Calculated properties

| Crystal | Symmetry | System | experiment | Theory | Remark | Result |
|---|---|---|---|---|---|---|
| Li12Cl9IBr2 | C2/m | - | - | LAK | - | electron band mass 0.47 m₀ |
| BaNCSCl | P21/m | (010) surface, 4.6 Å film | - | DFT-PBEsol | - | γ_surf 0.21 J m⁻² |
| 2H-Ag(0001) | - | 14.4 Å thick film | Ag (Fm-3m): mean surface energy = 1.14 J/m² (crystal-vapour) | PW91 | - | γ_surf 0.86 J m⁻² |
| TaNb2N3 | No. 155 | - | - | DFT-PBE | - | compression modulus 321 GPa |
| TaC | No. 186 | neutral Ta vacancy (site 2 of 2), Ta-rich case, periodic cell with 32 atoms | - | DFT-PBE | - | E_f 3.91 eV |
| BN | No. 187 | nanosheet, number of layers: 2 | BN (cubic, F-43m): electron affinity = -0.3 eV | DFT (LDA) | doubtful | electron affinity (EA) 1.81 eV |
| ordered In0.5Ga0.5P0.5Sb0.5 | No. 6 | - | - | MACE-MPA-0 (machine-learned potential) | - | formation enthalpy -0.17 eV per atom |
| alpha-TiCl3 | No. 148 | nanosheet, number of layers: 2 | - | r2SCAN+D3(BJ) | - | ionization potential (IP) 5.62 eV |